Within PBEsol, an AgCu4Al2(100) slab [I4/mmm] (6.0 Å thick layer) (remark: doubtful: the cells may differ in a second way, such as a distortion that only some of them made, so their differences needn't come from the stated change) is found to have a specific surface energy of 1.71 J/m².
Within r²SCAN, a Na2ZnSiSe4(100) slab [I-4] (10.0 Å thick layer) (remark: doubtful: it includes the strain energy of another functional's geometry) is found to have a specific surface energy of 0.32 J/m².
Within r²SCAN+D4+SOC, a BaAlSiF(100) slab [P4/nmm] (4.2 Å thick layer) is found to have a specific surface energy of 0.84 J/m².
an YAlCO(11-20) slab [P63mc] (3.4 Å thick layer) was studied in PBEsol, where its specific surface energy equals 1.48 J/m².